When the (11-20) surface of NaAgCdSe2 (P3m1) (8.7 Å film) is calculated with rMS-RPBEl, the electron affinity is 3.35 eV.
We ran DFT-r2SCAN on Lu(Cd) in rock-salt cadmium oxide (25% Lu doping) and found that its lattice constant a is 4.779 Å and its mean distance from the doped site to its 6 nearest neighbours is 2.390 Å.
When C2 Hf2 N1 Ta1 (P3m1) is calculated with MACE-MPA-0 (machine-learned potential), the lowest optical phonon at the zone centre (negative if imaginary) is 79.31 cm⁻¹.
We ran DFT-r2SCAN on Fe4 S1 Sb4 Se3 (P1) and found that its volume is 17.6 Å³/atom.
When Au1 Hf4 Zn3 (Pmm2) is calculated with DFT-r2SCAN, the lattice constant a is 3.300 Å, the lattice constant b is 4.155 Å and the lattice constant c is 10.79 Å.
When As2 S1 Sc3 (Immm) is calculated with mBEEF, the calculated band gap is 0.00 eV.
We ran DFT (LDA) on a neutral Co interstitial in MoCo3Si5 (I-4m2) (36-atom cell) and found that its density of states within about 0.4 eV of the Fermi level is 0.273 states/eV per atom.
When Hf(Ti) (6-fold site) in Ni1 Ti2 (Fd-3m) (on 1 of 16 sublattice sites) is calculated with rev-vdW-DF2 (remark: doubtful: it includes the strain energy of another functional's geometry), the substitution energy is 0.21 eV.
We ran r2SCAN+SOC on the (11-20) surface of Cu1 Ge1 P1 Se1 (R3m) (film thickness 17.3 Å) (remark: doubtful: it includes the strain energy of another functional's geometry) and found that its surface energy is 0.56 J/m2.
When the (001) surface of Au3 Cu1 In1 (P21/c) (film thickness 12.5 Å) is calculated with DFT-HSE06, the work function is 4.48 eV.
We ran DFT (LDA) on Ge1 Se2 Sn1 (Cm) (remark: doubtful: the k-points may have missed a band edge, or a crossing of bands) and found that its calculated gap between filled and empty levels is 0.104 eV.
When As substituting for S (next to 1 Hf and 2 Sn) in HfSn3S2Se6 (Pm) (1 in 4) is calculated with r2SCAN+rVV10, the substitution energy is 2.12 eV.